The reaction O-SiH2I* + H2O + H2O → O-SiH2(OH)* + HI + H2O (co-reactant's ligand exchange; following O-H* + SiH2I2 → O-SiH2I* + HI; the grafted Si is bonded to one O of the surface) on α-cristobalite SiO2(101) surface with a single-silanol density of 4.9 nm⁻² (periodic surface cell, 1.63 nm²) was studied in ωB97M-V//r²SCAN+rVV10 (remark: not checked against measurements), where its binding energy of both co-adsorbed molecules before reaction, negative if bound equals -1.20 eV, its energy of the separated products relative to the separated reactants equals -0.08 eV, its energy change from the separated reactants to the separated products, at the energetically preferred site found equals -0.45 eV, its reaction energy excluding product desorption (separated reactants to adsorbed products) equals -1.09 eV and its ΔE_des for release of both gas-phase products equals 1.01 eV.